Simulation summary

At the r2SCAN level, Al7Mn5Sc6 in P6_3/mcm, no. 193 shows a formation energy of -0.44 eV/atom. According to r2SCAN+rVV10, Ba2IrS in P21/m has a formation energy of -1.27 eV/atom. According to r2SCAN+U, CoAs2O6 in P-31m, no. 162 has a formation energy of -1.44 eV/atom. At the r2SCAN level, TiCu3Al in Cmcm shows a formation energy of -0.25 eV/atom.